Compound	Space group	System	Theory	Remark	Surface energy γ [J m-2]
Y15Ag16InSe32	P1	(1-10) surface	r²SCAN	perhaps lowered by a distortion	0.6
Ca5P8 (131) surface	C2/m, monoclinic	-	r²SCAN	-	0.6
SrAcIn	P63/mmc	(10-12) surface	r²SCAN	-	0.7
Ta3Rh (100) surface	Pm-3n, cubic	-	PBEsol	-	3.1